DFT results

LAK gives BaMgSi [Pnma] (remark: doubtful: it includes the strain energy of another functional's geometry) a formation energy of -0.3 eV per atom.
DD-RSH-CAM gives ordered Ga0.75Al0.25P0.5As0.5 [Cmm2, No. 35] a calculated widest gap near the Fermi level of 1.929 eV and a calculated gap between filled and empty levels of 1.929 eV.
r²SCAN gives a Cu substitutional on Au in CoAuSn2 [P-3m1, No. 164] (16.7% Cu) a lattice constant a of 4.081 Å, a lattice constant c of 5.276 Å, a mean distance from the doped site to its 8 nearest neighbours of 2.713 Å and a change in volume per atom of -1.242 %.
In experiments on MnSn2 (I4/mcm), the ordered moment is 2.3 μB (tetragonal, for Mn, neutron diffraction). HSE06 gives manganese distannide [I4/mcm, No. 140] a density of states within about 0.4 eV of the Fermi level of 0.449 states/eV per atom, a spin polarisation near the Fermi level of -20.26 % and a largest spin moment on one atom of 4.286 μB.